Computed values

CCSD(T)//ωB97X-D3(BJ) predicts that the dipolar dissociation (DD) channel e⁻ + CHClBr → Br⁻ + [CHCl]⁺ + e⁻ (gas phase) (remark: not checked against measurements) has a thermochemical threshold energy at 0 K of 8.78 eV.

ωB97M-V//ωB97X-D3(BJ) predicts that the gas-phase dissociative ionization e⁻ + V(OiPr)2 → V(OiPr) + OiPr⁺ (rearranged) + 2 e⁻ (remark: not checked against measurements) has a thermochemical threshold energy at 0 K of 10.37 eV.

ωB97M-V//ωB97X-D3(BJ) predicts that the dipolar dissociation (DD) channel e⁻ + AlCl2(NiPr2) → Cl⁻ + [AlCl(NiPr2)]⁺ + e⁻ (gas phase) (remark: not checked against measurements) has a thermochemical threshold energy at 0 K of 7.69 eV.

CCSD(T)//ωB97X-D3(BJ) gives the gas-phase dissociative electron attachment e⁻ + tBuCHO → CH3C(CH2)(CH3)CHO + H⁻ (parent molecule: 2,2-dimethylpropanal) (remark: not checked against measurements) a thermochemical threshold energy at 0 K of 3.59 eV.

B2GP-PLYP-D3(BJ)//ωB97X-D3(BJ) gives loss of a neutral Se atom on electron ionization of gaseous Se(NH2) to leave NH2⁺ and 2 free electrons (remark: not checked against measurements) a thermochemical threshold energy at 0 K of 13.76 eV.

ωB97M-V//ωB97X-D3(BJ) gives the gas-phase dissociative electron attachment e⁻ + OMCTS → C7H21O4Si4⁻ (SMILES C[Si]1O[Si](C)(C)O[Si](C)(C)O[Si](C)(C)O1) + CH3 (parent molecule: octamethylcyclotetrasiloxane) (remark: not checked against measurements) a thermochemical threshold energy at 0 K of 2.67 eV.

r2SCAN-D4//ωB97X-D3(BJ) gives the gas-phase dissociative ionization e⁻ + ZnCl2(C2H4) → ZnCl(C2H4)⁺ + Cl + 2 e⁻ (remark: not checked against measurements) a thermochemical threshold energy at 0 K of 11.09 eV.

PBE0-D3(BJ)//ωB97X-D3(BJ) predicts that electron-attachment-induced dissociation of gaseous SnF4(py) into SnF3(py) and a free F⁻ ion (py: pyridine) (remark: not checked against measurements) has a thermochemical threshold energy at 0 K of 1.42 eV.

r2SCAN-D4//ωB97X-D3(BJ) gives the gas-phase ion-pair formation e⁻ + CHClBr2 → CHClBr⁺ + Br⁻ + e⁻ (remark: not checked against measurements) a thermochemical threshold energy at 0 K of 7.27 eV.

CCSD(T)//ωB97X-D3(BJ) predicts that the gas-phase dissociative electron attachment e⁻ + SiBr(NMe2) → Si(NMe2)⁻ + Br (remark: not checked against measurements; a ground state's spin is unsure) has a thermochemical threshold energy at 0 K of 3.62 eV.

B2GP-PLYP-D3(BJ)//ωB97X-D3(BJ) predicts that the gas-phase dissociative electron attachment e⁻ + Zn(OH)(acac) → Zn(OH)⁻ + acac (acac: acetylacetonato) (remark: not checked against measurements) has a thermochemical threshold energy at 0 K of 2.70 eV.

CCSD(T)//ωB97X-D3(BJ) gives dissociative electron attachment to gas-phase SiOBr2 yielding O⁻ and SiBr2 (remark: not checked against measurements) a thermochemical threshold energy at 0 K of 4.06 eV.

ωB97M-V//ωB97X-D3(BJ) predicts that the Rh⁺ + O⁻ ion-pair channel in gas-phase electron–RhO collisions (remark: not checked against measurements; unsure, as CCSD(T) disagrees; an atom's spin-orbit lowering may be too small) has a thermochemical threshold energy at 0 K of 9.69 eV.

r2SCAN-D4//ωB97X-D3(BJ) gives GeH3⁻ formation from GeH2(GeH3) by gas-phase DEA with loss of neutral GeH2 (remark: not checked against measurements) a thermochemical threshold energy at 0 K of 0.49 eV.

PBE0-D3(BJ)//ωB97X-D3(BJ) gives the gas-phase dissociative electron attachment e⁻ + pyrrolidine → C4H8N⁻ (SMILES [CH]1CCCN1) + H (remark: not checked against measurements) a thermochemical threshold energy at 0 K of 4.13 eV.

PBE0-D3(BJ)//ωB97X-D3(BJ) predicts that electron-impact cracking of NH2Cl gas to NH2⁺ + Cl + 2e⁻ (remark: not checked against measurements) has a thermochemical threshold energy at 0 K of 13.66 eV.

ωB97M-V//ωB97X-D3(BJ) predicts that the gas-phase ion-pair formation e⁻ + ZrOBr2 → ZrBr2⁺ + O⁻ + e⁻ (remark: not checked against measurements) has a thermochemical threshold energy at 0 K of 13.24 eV.

B2GP-PLYP-D3(BJ)//ωB97X-D3(BJ) gives dissociative electron attachment to gas-phase SO(OH) producing SO⁻ and OH (remark: not checked against measurements) a thermochemical threshold energy at 0 K of 1.76 eV.

PBE0-D3(BJ)//ωB97X-D3(BJ) gives the gas-phase dissociative ionization e⁻ + WO2Et2 → WO2Et + C2H5⁺ + 2 e⁻ (remark: not checked against measurements) a thermochemical threshold energy at 0 K of 11.30 eV.

ωB97M-V//ωB97X-D3(BJ) gives the gas-phase dissociative electron attachment e⁻ + Hf(OMe) → Hf + OCH3⁻ (remark: not checked against measurements; an atom's spin-orbit lowering may be too small) a thermochemical threshold energy at 0 K of 3.69 eV.

PBE0-D3(BJ)//ωB97X-D3(BJ) predicts that the gas-phase dissociative ionization e⁻ + AlCpH → AlH + Cp⁺ + 2 e⁻ (remark: not checked against measurements) has a thermochemical threshold energy at 0 K of 10.54 eV.

B2GP-PLYP-D3(BJ)//ωB97X-D3(BJ) gives electron-impact cracking of ZrClBr3 gas to ZrClBr2⁺ + Br + 2e⁻ (remark: not checked against measurements) a thermochemical threshold energy at 0 K of 11.99 eV.

CCSD(T)//ωB97X-D3(BJ) predicts that the gas-phase EI fragmentation pathway WClBr3 + e⁻ → WClBr2 + Br⁺ + 2e⁻ (remark: not checked against measurements) has a thermochemical threshold energy at 0 K of 14.85 eV.

B2GP-PLYP-D3(BJ)//ωB97X-D3(BJ) predicts that dissociative electron attachment to gas-phase In(O2CH)3 producing In(O2CH)2⁻ and O2CH (remark: not checked against measurements) has a thermochemical threshold energy at 0 K of 1.37 eV.

PBE0-D3(BJ)//ωB97X-D3(BJ) gives the gas-phase dissociative ionization e⁻ + PH2(OSiMe3) → PH(OSiMe3)⁺ + H + 2 e⁻ (remark: not checked against measurements) a thermochemical threshold energy at 0 K of 10.64 eV.

PBE0-D3(BJ)//ωB97X-D3(BJ) predicts that the gas-phase dissociative electron attachment e⁻ + Me2SO → CH3S(O)CH2⁻ + H (parent molecule: dimethyl sulfoxide) (remark: not checked against measurements) has a thermochemical threshold energy at 0 K of 2.66 eV.

ωB97M-V//ωB97X-D3(BJ) gives the gas-phase dissociative electron attachment e⁻ + SiMe3(iBu) → SiMe3 + iBu⁻ (remark: not checked against measurements) a thermochemical threshold energy at 0 K of 3.81 eV.

PBE0-D3(BJ)//ωB97X-D3(BJ) predicts that the F-loss channel forming ZrF(NH2)⁻ in DEA to gaseous ZrF2(NH2) (remark: not checked against measurements) has a thermochemical threshold energy at 0 K of 6.22 eV.

r2SCAN-D4//ωB97X-D3(BJ) predicts that the dipolar dissociation (DD) channel e⁻ + ZrCl3(NH2) → Cl⁻ + [ZrCl2(NH2)]⁺ + e⁻ (gas phase) (remark: not checked against measurements) has a thermochemical threshold energy at 0 K of 8.50 eV.

CCSD(T)//ωB97X-D3(BJ) gives the gas-phase dissociative electron attachment e⁻ + TeCl(SMe) → TeCl⁻ + SMe (remark: not checked against measurements) a thermochemical threshold energy at 0 K of -0.14 eV.

r2SCAN-D4//ωB97X-D3(BJ) predicts that the gas-phase dissociative ionization e⁻ + BMe2F → BMeF⁺ + CH3 + 2 e⁻ (remark: not checked against measurements) has a thermochemical threshold energy at 0 K of 11.23 eV.

B2GP-PLYP-D3(BJ)//ωB97X-D3(BJ) gives the gas-phase dissociative electron attachment e⁻ + CaMe2 → CaMe⁻ + CH3 (remark: not checked against measurements) a thermochemical threshold energy at 0 K of 1.17 eV.